Calculated properties

1. a-InGaZnO (In:Ga:Zn = 3:1:1), O atom (bonded to 1 In, 1 Ga and 2 Zn; 2.71 Å from the defect) at interstitial H (charge +1; as a hydroxyl; nearest metals Zn at 2.2 Å, In at 2.4 Å, In at 2.6 Å, Ga at 2.6 Å and In at 2.9 Å): LAK on r2SCAN geometries (remark: such values missed their lab check; a learned potential made the glass) NQCC C_Q for ¹⁷O 2.02 MHz
2. Si<sub>3</sub>N<sub>4</sub> on polar GaN surfaces, N atom (bonded to 3 Ga at 1.84 to 1.85 Å; 0.0 Å from the defect's centre; 0.9 Å into the GaN from the interface at the N face (000-1) of GaN) at an N dangling bond (backed by three Ga) (charge -1; 0.9 Å into the GaN from the interface at the N face (000-1) of GaN) in a stack: r2SCAN ΔSCF on HSE06 geometries (remark: atoms' shifts narrowly missed their lab check; one small model of the interface) N 1s XPS chemical shift relative to the average binding energy inside defect-free GaN -1.57 eV
3. WN in Pm-3m, No. 221, diffusion of interstitial iridium: r²SCAN net Bader charge of the Ir atom in the transition state 0.45 e, transition-state iridium magnetic moment 0 Bohr magnetons, relaxation volume ΔV<sub>rel</sub> at the transition state 14.2 Å³, d<sub>min</sub>(Ir-N) at the TS 2.07 Å, d<sub>min</sub>(Ir-W) at the TS 2.69 Å
4. cassiterite (SnO<sub>2</sub>), substitutional indium impurity at the tin site (In<sub>Sn</sub>), charge 0, spin 1/2, about Cs symmetry, nucleus: Sn with 6 O at 2.04 to 2.07 Å, 4.74 Å from the atom with the most spin: r2SCAN on HSE06 geometries Voronoi atomic spin population ρ -0.001 electrons
5. Mo(110) bearing 0.5 ML O at threefold hollow sites in a (2×1) arrangement, band of the scissor of NH2 bonded to Mo and N (one mode per cell) at the reacting site after the step N2H4 → NHNH2* + H* (N2H4 dissociates at a bond to H), A<sub>cell</sub> = 1.1 nm²: PBEsol (remark: not checked against measurements; the product may have lower forms) I<sub>IR</sub> per cell (E ⊥ surface) 19 km/mol
6. wurtzite ZnO with Ca on 25% of the cation sites, (0001) film at -2% biaxial strain, one quasi-random Zn36Ca12O48 cell: r2SCAN+rVV10 calculated density 4.929 g/cm^3, effective polar optical phonon frequency in the plane normal to c 399 1/cm, effective polar phonon frequency along c 365 1/cm
7. an O vacancy near the interface of amorphous La2O3 on amorphous SiO2, 0.3 Å into the amorphous SiO2 from interface 1, total charge +2, reaction: H in the O vacancy + H on a nearby anion → the vacancy + H2: HSE06 (remark: one path at one site in one model; the H2 is bound to the site; a doubtful saddle; no saddle lies above both ends; the reactants have a lower arrangement; not checked against measurements) forward energy barrier 1.86 eV
8. 4H-SiC(0001), with one H on each top Si atom, etch step (*C)SiH3 + *Si-H → *C-*Si + SiH4(g), where the two that stay were already bonded before the step (SiH4 leaving, with a neighbour's H; once the site has reacted with 2 H2), 0.98 nm² cell: HSE06-D3(BJ)//r2SCAN+rVV10 (remark: r2SCAN+rVV10 missed its lab check on desorption; may include the relief of strain in an etched pit; on the hexagonally stacked one of this polytype's two terraces) reaction energy ΔE with the products at infinite separation 1.45 eV
9. Ru(GeCl<sub>3</sub>)<sub>2</sub>(CO)<sub>4</sub> as a crystalline solid, P21/c molecular crystal with 2 formula units in the primitive unit cell: rev-vdW-DF2 crystal density 2.543 g/cm^3, length of the unique-axis lattice vector 10.080 Å, lowest optical phonon frequency at q = 0 27 1/cm
10. Co in Fm-3m, Sn on Co's site: PBEsol solute local moment -0.1 Bohr magnetons, difference in total spin moment between the defective and perfect supercells, M(defect) − M(perfect) -3.9 Bohr magnetons
11. Cu in Fm-3m, No. 225, Ag_Cu–S_Cu defect pair, 108-site supercell, 2.79 Å apart on lattice sites 2.53 Å apart, no shared host neighbours: r²SCAN relaxation volume change ΔV<sub>rel</sub> on pairing 0.4 Å³, max. displacement of a matrix atom 0.11 Å, Bader charge on Ag -0.11 e, minimum Ag-Cu distance 2.59 Å, displacement of Ag from the ideal lattice site 0.01 Å, Bader charge on S -0.74 e
12. OH/H-terminated Si(100)-(2×1) (one of each per dimer, all OH on the same side of the dimer row), reaction O-H* + O-GaMe2* → (O)2GaMe* + CH4 (later ligand exchange; following O-H* + GaMe3 → O-GaMe2* + CH4; the grafted Ga is bonded to one O and one OH of the surface), lateral cell size 1.18 nm²: HSE06-D3(BJ)//r2SCAN+rVV10 (remark: its k-points omit Γ, so the gap may be too wide) calculated HOMO–LUMO gap of the thin slab before reaction (including surface states) 1.96 eV, ε<sub>HOMO</sub> of the starting slab relative to the vacuum level -5.13 eV, slab ε<sub>LUMO</sub> referenced to the vacuum level (before reaction) -3.16 eV, calculated E<sub>LUMO</sub> − E<sub>HOMO</sub> of the thin slab in the TS configuration (surface states counted) 1.97 eV, calculated thin-slab band gap including surface states after the reaction and removal of any gaseous product 1.96 eV, highest occupied level of the slab relative to the vacuum level after the reaction and removal of any gaseous product -4.89 eV
13. As dangling bond (back-bonded to two Ga and one Al) near the Al<sub>2</sub>O<sub>3</sub>/As-terminated GaAs(001) interface, 1.0 Å into the GaAs from interface 2, the lower As-terminated (001) face of GaAs against Al2O3, total charge 0, reaction: As-H + HF → As-F + H2: RPBE (remark: one path at one site in one model; an end point may not be fully relaxed; not checked against measurements) reaction energy ΔE<sub>r</sub> with non-interacting reactants and non-interacting products -0.13 eV
14. NH<sub>3</sub>* + O* → NH<sub>2</sub>* + OH* over Rh(111) at an O precoverage of 9.9 per nm², lateral cell area: 1.01 nm²: RPBE//rev-vdW-DF2 (remark: not checked against measurements; the layer rearranges into a higher form than its reference, and a lower one may exist; the search may have missed a lower arrangement of the layer) reaction energy at infinite separation of the adsorbed species 0.91 eV
15. a-InGaZnO (In:Ga:Zn = 2:3:1), O atom (neighbours Zn at 2.03 Å (which has 5 O), In at 2.11 Å (6 O), In at 2.12 Å (5 O), In at 2.34 Å (6 O)), pristine structure from quench run 7, 1 eV line broadening, absolute energy scale set by the measured peak of ZnO: LAK with a full core hole on r2SCAN geometries (remark: not checked against measurements; a learned potential made the glass) O K-edge absorption intensity at the top of peak 1 of 3 (as a cross section) 1.06 Mb, oxygen K-edge photoabsorption cross section at peak 2 of 3 0.86 Mb, σ<sub>peak</sub> (O K-edge XAS, peak 3 of 3) 0.32 Mb
16. amorphous In-Ga-O with In:Ga = 2:1, H atom (of a hydroxyl; nearest O at 0.973 and 2.00 Å; its O has In at 2.26 Å (which has 6 O), In at 2.32 Å (6 O)) at interstitial H (charge +1; as a hydroxyl; nearest metals In at 2.5 Å, Ga at 2.6 Å, In at 2.6 Å, Ga at 2.8 Å and In at 2.8 Å): HSE06 on r2SCAN geometries (remark: such values missed their lab check, which had only other elements; a learned potential made the glass) NQCC C_Q for ²H 0.271 MHz, EFG asymmetry parameter η 0.04
17. Ru(0001) surface with a 1/4 ML p(2×2) oxygen adlayer in hcp hollow sites, surface Ru atom (bonded to 9 Ru, and to N of the adsorbate; 1.1 Å below the adsorbate-free surface's top heavy atom) beside intact adsorbed HNEtMe, adsorption density 0.99 nm⁻²: r2SCAN on r2SCAN+rVV10 geometries atoms-in-molecules (AIM) charge on Ru in the ground state 0.13 e, Bader charge on Ru in the core-hole state, including the charge of the hole -0.17 e
18. baddeleyite (ZrO<sub>2</sub>), substitutional arsenic impurity at the oxygen site (As<sub>O</sub>), on O bonded to 3 Zr at 2.09 Å on average, magnetization 0 μB per cell at charge +5 and 1 μB per cell at charge +4, not the lowest-energy form at charge +4: HISS (remark: it has rearranged away from the named sites; one charge is never the lowest (negative U); the host also self-traps holes; such values missed their lab check) vertical emission energy for radiative hole capture at charge state +4 2.47 eV, Franck-Condon photoionization energy for hole release from charge +5 4.68 eV
19. Sn silicate Sn-O scission by HF with H<sub>3</sub>O⁺ (aqueous, cluster model Sn(OH)<sub>3</sub>-OSi(OH)<sub>3</sub>), 3 additional explicit water molecules, 1 M preassociated etchant, incoming ligand binds to the metal first: ωB97M-V/SMD//B3LYP-D4 (remark: this method missed its lab check; includes the metal's uptake of water; the metal may hold too few waters; forms with a further bridge, which can be much lower, were left out) TS3 electronic energy (Sn-O bond breaks, vs. free reactants) -125.9 kJ/mol
20. AlN, substitutional gold impurity at the aluminum site (Au<sub>Al</sub>), charge 0, spin 1, about C1 symmetry, nucleus: Al with 4 N at 1.87 to 1.89 Å, 3.22 Å from the atom with the most spin: HSE06 (remark: the isotropic part lacks core polarization) ²⁷Al Fermi contact coupling A<sub>iso</sub> -7.31 MHz, ²⁷Al anisotropic hyperfine constant b (A∥ = a + 2b) 0.34 MHz
21. bulk solid phase of ScF<sub>3</sub> in Pm-3m, etch reaction ScF3(s) + 3 NH3(g) → Sc(NH2)3(g) + 3 HF(g): ωB97M-V//r2SCAN+rVV10 (remark: only r2SCAN+rVV10 has a lab check's verdict) net reaction energy per atom removed 7.83 eV
22. the aqueous cleavage of the Mo-O bond of MoO2(OH)-OMoO2OH (a cluster model of MoO3) by HF2⁻, 3 further explicit waters, etchant at 1 mol/L, an alternative to the lowest path found, a path on which the metal first binds the new group: r2SCAN-D4/SMD//B3LYP-D4 (remark: this method missed its lab check; the metal has fewer neighbors than in many solids, so may react far more easily than its film; the metal may hold too few waters; ωB97M-V's barriers on metals are below measured ones; forms with a further bridge, which can be much lower, were left out) Gibbs energy of activation at 25 °C taken as the largest increase from the reactants or any preceding minimum 31.5 kJ/mol
23. Ta(CH<sub>3</sub>O)<sub>4</sub>(NH<sub>3</sub>)(ads) → Ta(CH<sub>3</sub>O)<sub>4</sub>(ads) + NH<sub>3</sub>(ads) on ε-TaN(10-11) (N termination): rev-vdW-DF2 (remark: this method puts whole depositions too far uphill) reaction energy at infinite separation of the adsorbed species -0.99 eV
24. ZrB<sub>2</sub> in P6/mmm, No. 191, cadmium diffusion via vacancies, substitutional on the Zr site, paired with V_Zr: PBEsol on r2SCAN geometries (remark: not checked against measurements; activation energies built on it missed their lab check) migration energy in the (001) plane 5.16 eV, upper bound on the 3D migration barrier 8.69 eV, highest saddle-point energy for solute jumps, relative to the most stable solute–vacancy pair 0.86 eV